Calculated properties

the isolated neutral Xe–Xe diatomic system (Φ = V/VC, with VC the bare-nucleus Coulomb repulsion, lowest electronic state found) was studied in scalar-relativistic r2SCAN (remark: this method missed its lab check on noble gases' repulsion below 80 eV), where its screening function of the repulsive pair potential at 1.4 Å equals 0.00311, its screening function of the repulsive pair potential at 1.5 Å equals 0.00247, its screening function of the repulsive pair potential at 1.6 Å equals 0.00198, its screening function of the repulsive pair potential at 1.8 Å equals 0.00129, its screening function of the repulsive pair potential at 2 Å equals 0.000838 and its screening function of the repulsive pair potential at 2.2 Å equals 0.000535.
an isolated pair of neutral Br and W atoms (lowest electronic state found, the interaction energy over the bare nuclei's repulsion) was studied in scalar-relativistic r2SCAN (remark: not checked against measurements; lacks spin-orbit coupling, which matters here), where its screening function of the repulsive pair potential at 1.1 Å equals 0.00391, its screening function of the repulsive pair potential at 1.2 Å equals 0.00277, its screening function of the repulsive pair potential at 1.3 Å equals 0.00192, its screening function of the repulsive pair potential at 1.4 Å equals 0.00131, its screening function of the repulsive pair potential at 1.5 Å equals 0.000877 and its screening function of the repulsive pair potential at 1.6 Å equals 0.000551.
an isolated Br⁰–Te⁰ atom pair (Φ = V/VC, with VC the bare-nucleus Coulomb repulsion, lowest electronic state found) was studied in scalar-relativistic r2SCAN (remark: not checked against measurements), where its screening function of the repulsive pair potential at 0.7 Å equals 0.0243, its screening function of the repulsive pair potential at 0.8 Å equals 0.0169, its screening function of the repulsive pair potential at 0.9 Å equals 0.0118, its screening function of the repulsive pair potential at 1 Å equals 0.00838, its screening function of the repulsive pair potential at 1.1 Å equals 0.00610 and its screening function of the repulsive pair potential at 1.2 Å equals 0.00448.
an isolated Re⁰–Bi⁰ atom pair (Φ = V/VC, with VC the bare-nucleus Coulomb repulsion, lowest electronic state found) was studied in scalar-relativistic r2SCAN (remark: not checked against measurements; lacks spin-orbit coupling, which matters here), where its screening function of the repulsive pair potential at 2 Å equals 6.26e-05, its screening function of the repulsive pair potential at 2.2 Å equals -1.25e-05 and its screening function of the repulsive pair potential at 2.4 Å equals -4.17e-05.
Within scalar-relativistic r2SCAN, an isolated Ne⁰–Sc⁰ atom pair (Φ = V/VC, with VC the bare-nucleus Coulomb repulsion, lowest electronic state found) (remark: not checked against measurements) is found to have a screening function of the repulsive pair potential at 1.5 Å of 0.00274, a screening function of the repulsive pair potential at 1.6 Å of 0.00185, a screening function of the repulsive pair potential at 1.8 Å of 0.000869, a screening function of the repulsive pair potential at 2 Å of 0.000464, a screening function of the repulsive pair potential at 2.2 Å of 0.000298 and a screening function of the repulsive pair potential at 2.4 Å of 0.000198.
Within scalar-relativistic r2SCAN, an isolated pair of neutral K and W atoms (lowest electronic state found, the interaction energy over the bare nuclei's repulsion) (remark: not checked against measurements; lacks spin-orbit coupling, which matters here) is found to have a screening function of the repulsive pair potential at 1 Å of 0.00711, a screening function of the repulsive pair potential at 1.1 Å of 0.00508, a screening function of the repulsive pair potential at 1.2 Å of 0.00365, a screening function of the repulsive pair potential at 1.3 Å of 0.00265, a screening function of the repulsive pair potential at 1.4 Å of 0.00192 and a screening function of the repulsive pair potential at 1.5 Å of 0.00140.
Within scalar-relativistic r2SCAN, an isolated Al⁰–Hg⁰ atom pair (Φ = V/VC, with VC the bare-nucleus Coulomb repulsion, lowest electronic state found) (remark: not checked against measurements) is found to have a screening function of the repulsive pair potential at 0.25 Å of 0.163, a screening function of the repulsive pair potential at 0.3 Å of 0.125, a screening function of the repulsive pair potential at 0.35 Å of 0.0987, a screening function of the repulsive pair potential at 0.4 Å of 0.0788, a screening function of the repulsive pair potential at 0.45 Å of 0.0633 and a screening function of the repulsive pair potential at 0.5 Å of 0.0511.
Within scalar-relativistic r2SCAN, an isolated Zn⁰–As⁰ atom pair (Φ = V/VC, with VC the bare-nucleus Coulomb repulsion, lowest electronic state found) (remark: not checked against measurements) is found to have a screening function of the repulsive pair potential at 1.2 Å of 0.00335, a screening function of the repulsive pair potential at 1.3 Å of 0.00231, a screening function of the repulsive pair potential at 1.4 Å of 0.00158, a screening function of the repulsive pair potential at 1.5 Å of 0.00106, a screening function of the repulsive pair potential at 1.6 Å of 0.000687 and a screening function of the repulsive pair potential at 1.8 Å of 0.000244.
an isolated Mn⁰–Au⁰ atom pair (Φ = V/VC, with VC the bare-nucleus Coulomb repulsion, lowest electronic state found) was studied in scalar-relativistic r2SCAN (remark: not checked against measurements), where its screening function of the repulsive pair potential at 0.3 Å equals 0.114, its screening function of the repulsive pair potential at 0.35 Å equals 0.0884, its screening function of the repulsive pair potential at 0.4 Å equals 0.0686, its screening function of the repulsive pair potential at 0.45 Å equals 0.0542, its screening function of the repulsive pair potential at 0.5 Å equals 0.0435 and its screening function of the repulsive pair potential at 0.6 Å equals 0.0283.
Within scalar-relativistic r2SCAN, an isolated Ca⁰–Ni⁰ atom pair (Φ = V/VC, with VC the bare-nucleus Coulomb repulsion, lowest electronic state found) (remark: not checked against measurements) is found to have a screening function of the repulsive pair potential at 0.2 Å of 0.259, a screening function of the repulsive pair potential at 0.25 Å of 0.199, a screening function of the repulsive pair potential at 0.3 Å of 0.153, a screening function of the repulsive pair potential at 0.35 Å of 0.120, a screening function of the repulsive pair potential at 0.4 Å of 0.0967 and a screening function of the repulsive pair potential at 0.45 Å of 0.0795.
Within scalar-relativistic r2SCAN, an isolated Ge⁰–Hg⁰ atom pair (Φ = V/VC, with VC the bare-nucleus Coulomb repulsion, lowest electronic state found) (remark: not checked against measurements) is found to have a screening function of the repulsive pair potential at 0.8 Å of 0.0118, a screening function of the repulsive pair potential at 0.9 Å of 0.00829, a screening function of the repulsive pair potential at 1 Å of 0.00580, a screening function of the repulsive pair potential at 1.1 Å of 0.00400, a screening function of the repulsive pair potential at 1.2 Å of 0.00275 and a screening function of the repulsive pair potential at 1.3 Å of 0.00189.
Within scalar-relativistic r2SCAN, an isolated O⁰–Os⁰ atom pair (Φ = V/VC, with VC the bare-nucleus Coulomb repulsion, lowest electronic state found) (remark: not checked against measurements; lacks spin-orbit coupling, which matters here) is found to have a screening function of the repulsive pair potential at 1.4 Å of -0.000478 and a screening function of the repulsive pair potential at 1.5 Å of -0.000806.
Within scalar-relativistic r2SCAN, an isolated Al⁰–Se⁰ atom pair (Φ = V/VC, with VC the bare-nucleus Coulomb repulsion, lowest electronic state found) (remark: not checked against measurements) is found to have a screening function of the repulsive pair potential at 2 Å of -0.00117.
Within scalar-relativistic r2SCAN, an isolated Cu⁰–Ba⁰ atom pair (Φ = V/VC, with VC the bare-nucleus Coulomb repulsion, lowest electronic state found) (remark: not checked against measurements) is found to have a screening function of the repulsive pair potential at 1.3 Å of 0.00223, a screening function of the repulsive pair potential at 1.4 Å of 0.00154, a screening function of the repulsive pair potential at 1.5 Å of 0.00104, a screening function of the repulsive pair potential at 1.6 Å of 0.000691, a screening function of the repulsive pair potential at 1.8 Å of 0.000263 and a screening function of the repulsive pair potential at 2 Å of 4.65e-05.
an isolated pair of neutral H and Cr atoms (lowest electronic state found, the interaction energy over the bare nuclei's repulsion) was studied in scalar-relativistic r2SCAN (remark: not checked against measurements), where its screening function of the repulsive pair potential at 0.6 Å equals 0.0643, its screening function of the repulsive pair potential at 0.7 Å equals 0.0440, its screening function of the repulsive pair potential at 0.8 Å equals 0.0296, its screening function of the repulsive pair potential at 0.9 Å equals 0.0189, its screening function of the repulsive pair potential at 1 Å equals 0.0105 and its screening function of the repulsive pair potential at 1.1 Å equals 0.00407.
Within scalar-relativistic r2SCAN, an isolated Ca⁰–Lu⁰ atom pair (Φ = V/VC, with VC the bare-nucleus Coulomb repulsion, lowest electronic state found) (remark: not checked against measurements) is found to have a screening function of the repulsive pair potential at 1.3 Å of 0.00258, a screening function of the repulsive pair potential at 1.4 Å of 0.00189, a screening function of the repulsive pair potential at 1.5 Å of 0.00139, a screening function of the repulsive pair potential at 1.6 Å of 0.00102, a screening function of the repulsive pair potential at 1.8 Å of 0.000562 and a screening function of the repulsive pair potential at 2 Å of 0.000307.